First-principles data

(0001) face of ruthenium with 25% of its hcp hollows filled by oxygen in a 2×2 superstructure, surface Ru atom (bonded to H and 9 Ru, and to Si of the adsorbate; 1.2 Å below the adsorbate-free surface's top heavy atom) beside intact adsorbed SiH2, coverage 0.99 per nm² | PBEsol ΔSCF on r2SCAN+rVV10 geometries (remark: its lab check passed, but had no case like this; a bond of the surface opens) | core-level Ru 3d5/2 binding energy (from the Fermi level, calibrated to one measured line): 279.73 eV | core-level Ru 3d5/2 binding-energy shift (relative to the substrate's own line): -0.26 eV
a-HfO2 with OH coverage of 6.7 nm⁻², Ru atom (in a molecule with no bond to the surface; bonded to 10 C) of intact adsorbed Ru(EtCp)2, coverage 0.84 per nm² | r2SCAN ΔSCF on r2SCAN+rVV10 geometries (remark: its lab check passed, but had no case like this; one small patch, and a learned potential made the glass; its calibration, in a metal, may not carry over; less sure for a transition metal in a compound) | core-level Ru 3d5/2 binding energy (from the vacuum level of the adsorbate-free surface, calibrated to one measured line): 284.91 eV